Cs₂BeSiO₄ in F4̄3m, cubic by r2SCAN+rVV10 → density 5.33 g/cm3, E_hull (compound itself excluded from the hull) 27 meV/atom, atomisation energy per atom 5.35 eV per atom
AgOsF6 in R-3 by DFT-r2SCAN → average volume per atom 15.2 Å3/atom